First-principles data

Sr2AgCrO4 in P4/mmm by DFT-PBEsol (remark: not the ground state) → density 5.899 g/cm³, mean distance to the nearest neighbour 2.188 Å, lattice constant a 4.079 Å, lattice constant c 6.751 Å, mean distance from the Ag site to its 4 nearest neighbours 2.040 Å
YScTa2O8 in P2, -0.75% (010) biaxial strain by DFT (LDA) → theoretical band gap 4.1 eV